Simulation summary

- C8H8CuN6O4 in #14: r2SCAN+rVV10 m_h* along c 4.0 m0, hole effective mass along the b axis 8.2 m0
- K2PbTe3O12 in R-3m: r2SCAN effective mass of holes in the a–b plane 9.1 m0, m_h* along c 2.8 m0
- Sn2Se3S in R-3m: r2SCAN+rVV10 effective mass of holes in the a–b plane 1.0 m0, m_h* along c 0.70 m0
- CsRbTl2Br8 in I-4: r2SCAN+rVV10 effective mass of holes in the a–b plane 3.5 m0, m_h* along c 50 m0
- Rb2HgO in #8: r2SCAN+rVV10 hole effective mass along the b axis 0.96 m0, m_h* along c 2.0 m0, hole effective mass perpendicular to the bc plane 16 m0
- CuGeF6 in P21/c: r2SCAN effective mass of holes at an angle of 5° to [10−1] 6.1 m0, hole effective mass along the b axis 20 m0, m_h* (22° from a*) 40 m0
- Cs2CdThO4 in #10: r2SCAN m_h* (3° from a*) 1.3 m0, hole effective mass along the b axis 1.7 m0, hole mass 3° off the c-axis 4.9 m0
- C4H8Br2O2Zn in #14: r2SCAN+rVV10 hole effective mass along the b axis 7.4 m0, m* of holes at 12° from the a-axis 18 m0, hole mass 12° off the ab-plane normal 33 m0
- Nb4Rh5Bi5 in #82: r2SCAN effective mass of holes in the a–b plane 2.8 m0, m_h* along c 0.72 m0
- SrCa(SO4)2 in #164: r2SCAN effective mass of holes in the a–b plane 2.0 m0
- CsBaB3O6 in #150: r2SCAN effective mass of holes in the a–b plane 1.7 m0, m_h* along c 6.5 m0
- LiScGa2Cl6 in P21/c: r2SCAN hole mass 3° off the ab-plane normal 1.0 m0, hole effective mass along the b axis 2.7 m0, m* of holes at 3° from the a-axis 3.8 m0